Computed values

Within PBEsol, NaLiS2 in P63/mmc (uniaxial strain ε = -1.6% along [1-100]) is found to have a mean atomic volume of 19 Å^3/atom.